thermal ALD of TiSi2 on Si-terminated C49-TiSi2(021) (axes a < c < b) using Ti(C6H6)2, Si2Cl6 and H2 dosed in that order, doses: 10 Pa for 2 s then 100 Pa for 10 s then 100 Pa for 10 s, with 5 s purges by a mean-field microkinetic model on r2SCAN+rVV10//rev-vdW-DF2 (worse than guessing on published processes) (remark: this model missed its lab check; growth from the precursor alone may be false; the model has no sink for the precursor's carbon, so any that stays limits growth; no growth of TiSi2, with solid TiC favoured; that may be false, as this functional puts deposition too far uphill; the lack of growth may be false, as a ligand can't leave in the model) => net Si growth per cycle (400 °C) 0.053 atoms/nm², net Ti growth per cycle (400 °C) 0.058 atoms/nm²
rutile GeO2, germanium-site bismuth (Bi_Ge) by r2SCAN with HSE06 band edges (remark: spin-orbit coupling matters here, and is left out; the host's gap may be too narrow; this method missed its lab check) => transition level above valence band (+1/0) 2.74 eV, transition level below conduction band (+1/0) 1.02 eV, transition level above valence band (0/-1) 3.10 eV, transition level below conduction band (0/-1) 0.66 eV